crystal & system & functional & remark & result \\
\hline
N₂ interstitial in melt-quenched amorphous InGaZnO₄ (quench rate: 270 K/ps) & relative to N₂ in the gas phase, for E_F at the conduction band minimum & HSE06 (relaxed in HSE06) & a learned potential made the glass; not checked against measurements; without dispersion & standard deviation of the formation energy across sites adjacent to voids in charge state 0 0.34 eV \\
one excess H2O in molecular or dissociated (2 OH) form in a-InGaZnO (In/Ga/Zn = 1/1/2) & Fermi level at the conduction band minimum, against water vapour & r²SCAN & a learned potential made the glass; not checked against measurements, and a related check on crystals missed; without dispersion & standard deviation over sites beside voids of the formation energy (charge 0, as two hydroxyls) 0.31 eV; standard deviation over sites beside voids of the formation energy (charge 0, as a whole molecule) 0.31 eV \\
an interstitial O2 molecule in amorphous In-Ga-Zn oxide (In:Ga:Zn = 4:1:1) & Fermi level at the conduction band minimum, against O2 gas & HSE06 & a learned potential made the glass; not checked against measurements, and a related check on crystals missed; without dispersion & standard deviation of the formation energy across sites adjacent to voids in charge state 0 0.31 eV; standard deviation of the formation energy across sites adjacent to voids in charge state -1 0.35 eV; standard deviation of the formation energy across sites adjacent to voids in charge state -2 0.30 eV \\
molecular N₂ trapped interstitially in an amorphous In/Ga/Zn oxide, In:Ga:Zn = 3:1:2 & relative to N₂ in the gas phase, for E_F at the conduction band minimum & HSE06 (relaxed in HSE06) & a learned potential made the glass; not checked against measurements; without dispersion & standard deviation of the formation energy across sites adjacent to voids in charge state 0 0.72 eV \\
interstitial H₂ molecule in a-GaZnO with Ga:Zn = 2:1 & relative to H₂ in the gas phase, for E_F at the conduction band minimum & r²SCAN & a learned potential made the glass; not checked against measurements & intact-H₂ formation energy standard deviation (over sites next to voids, defect charge 0) 0.09 eV \\
an interstitial O2 molecule in amorphous In-Ga-Zn oxide (In:Ga:Zn = 1:2:1) & Fermi level at the conduction band minimum, against O2 gas & HSE06 (relaxed in HSE06) & a learned potential made the glass; not checked against measurements, and a related check on crystals missed; without dispersion & standard deviation of the formation energy across sites adjacent to voids in charge state 0 0.37 eV; standard deviation of the formation energy across sites adjacent to voids in charge state -1 0.38 eV; standard deviation of the formation energy across sites adjacent to voids in charge state -2 0.41 eV \\
one excess H2O in molecular or dissociated (2 OH) form in a-InGaZnO (In/Ga/Zn = 5/1/6) & Fermi level at the conduction band minimum, against water vapour & HSE06 & a learned potential made the glass; not checked against measurements, and a related check on crystals missed; without dispersion & standard deviation over sites beside voids of the formation energy (charge 0, as two hydroxyls) 0.34 eV; standard deviation over sites beside voids of the formation energy (charge 0, as a whole molecule) 0.36 eV \\
molecular O₂ trapped interstitially in an amorphous In/Ga/Zn oxide, In:Ga:Zn = 1:3:2 & relative to O₂ in the gas phase, for E_F at the conduction band minimum & HSE06 & a learned potential made the glass; not checked against measurements, and a related check on crystals missed; without dispersion & standard deviation of the formation energy across sites adjacent to voids in charge state 0 0.30 eV; standard deviation of the formation energy across sites adjacent to voids in charge state -1 0.25 eV; standard deviation of the formation energy across sites adjacent to voids in charge state -2 0.38 eV \\